Calculations on Ti2TaAl [#225] with LAK yield a formation energy from the elements of -0.17 eV/atom. With r2SCAN, we obtain for AuCoS2 [#166] a cell volume per atom of 16.8 Å^3/atom. With PET-OMAD-S (machine-learned potential), we obtain for ordered AlP0.2Sb0.8 [#82] (+1.2% biaxial strain in the (001) plane) an E_strain of 1.913 meV atom⁻¹ and a mean biaxial stress (tension positive) of 0.948 GPa. With HSE06, we obtain for CsNa2CuS2 [I4/mmm] a theoretical band gap Eg of 3.24 eV.